Simulation summary

When the reaction AlH3(N(CH3)3)* → AlH2(N(CH3)3)* + H* on Rh(111) precovered with 1.9 acac per nm² (1.57 nm² cell, acac: acetylacetonate) is calculated with RPBE//rev-vdW-DF2 (remark: it may split as it lands; the top lies below the separated reactants or products), the reaction barrier measured from the adsorbed reactant is -0.08 eV.
When CH₃CHO* dissociation to CH₃CO* + H* on the RuAl(110) surface exposing both Al and Ru is calculated with rev-vdW-DF2 (remark: this method missed its lab check), the reaction barrier measured from the adsorbed reactant is 0.00 eV and the energy of the activated complex relative to the reactant in the gas phase is -1.54 eV.
We ran r²SCAN+rVV10//rev-vdW-DF2 on the reaction CoCp(CO)2* → Co(cyclo[CCHCHCHCH])(CO)2* + H* on Si-terminated CoSi2(111) precovered with 6.1 Co per nm² (in-plane cell area 1.49 nm²) (remark: the same calculation in rev-vdW-DF2 missed its lab check on clean surfaces' barriers; may include the slab's own magnetism; an adsorbed state may be short-lived; it may split as it lands) and found that its reaction barrier measured from the adsorbed reactant is 0.40 eV.
We ran RPBE//rev-vdW-DF2 on Ir(CH₃C(O)CHC(CH₂)O)(acac)* → Ir(acac)* + CH₃C(O)CHC(CH₂)O* on the Ir(100) surface (acac: acetylacetonate) (remark: the barrier may be far too high, as the path may not begin at the reactant's lowest pose) and found that its reaction barrier measured from the adsorbed reactant is 0.57 eV.
We ran r²SCAN+rVV10//rev-vdW-DF2 on the reaction HCOOH* → HCOO* + H* on Ru(0001) precovered with 5.9 CH3 per nm² (1.02 nm² cell) (remark: the same calculation in rev-vdW-DF2 missed its lab check on clean surfaces' barriers) and found that its reaction barrier measured from the adsorbed reactant is 0.14 eV, its transition-state energy relative to the separately adsorbed products is 1.58 eV and its ΔETS relative to the clean surface (gas-phase reference for both) is 0.03 eV.
We ran optB88-vdW//rev-vdW-DF2 on CH₃C(CH₂)CH₂* → CH₃C(CH)CH₂* + H* on Al/Cu-terminated θ-CuAl₂(101) (remark: the same calculation in rev-vdW-DF2 missed its lab check; the surface itself rearranges) and found that its reaction barrier measured from the adsorbed reactant is 1.25 eV.
When the reaction SiCl2N(CH3)2* → SiClN(CH3)2* + Cl* on Ni/Si-terminated NiSi(010) (axes b < a < c) is calculated with r²SCAN+rVV10//rev-vdW-DF2 (remark: the same calculation in rev-vdW-DF2 missed its lab check; the barrier may be too low, as DFT didn't follow the whole path), the reaction barrier measured from the adsorbed reactant is 0.26 eV.
When the elementary step SiH(CH₃)₃* → SiH(CH₃)₂* + CH₃* over Mo(110) in the presence of 2.9 preadsorbed (CH₃)₃CN species per nm² (in-plane cell area 1.75 nm²) is calculated with r²SCAN+rVV10//rev-vdW-DF2 (remark: the same calculation in rev-vdW-DF2 missed its lab check on clean surfaces' barriers; only an estimate, as no saddle converged), the reaction barrier measured from the adsorbed reactant is 0.78 eV and the energy of the activated complex relative to the reactant in the gas phase is 0.36 eV.
When the surface reaction Al(CH₂CHCH₂)(N(CH₃)₂)(ads) → Al(CH₂CHCH₂)(ads) + N(CH₃)₂(ads) on NiAl(100) with Al termination is calculated with RPBE//rev-vdW-DF2, the reaction barrier measured from the adsorbed reactant is 0.81 eV.
We ran r²SCAN+rVV10//rev-vdW-DF2 on the surface reaction Mo(NH₃)Cl₅(ads) → Mo(NH₂)Cl₅(ads) + H(ads) on the Mo/N-terminated (001) plane of β-Mo₂N (remark: the same calculation in rev-vdW-DF2 missed its lab check; may include the slab's own magnetism; the path may rise further; only an estimate, as no saddle converged) and found that its reaction barrier measured from the adsorbed reactant is 0.88 eV.
We ran rev-vdW-DF2 on the reaction Pt(CH₃)₂(CO)₂* → Pt(CH₂)(CH₃)(CO)₂* + H* on Si-terminated PtSi(011) (axes b < a < c) precovered with 15.8 Si per nm² (in-plane cell area 1.58 nm²) (remark: this method missed its lab check on clean surfaces' barriers; the surface itself rearranges; the search may have missed a lower arrangement of the layer; a lower path, on which other bonds change too, may exist) and found that its reaction barrier measured from the adsorbed reactant is 1.42 eV and its energy of the activated complex relative to the reactant in the gas phase is 0.34 eV.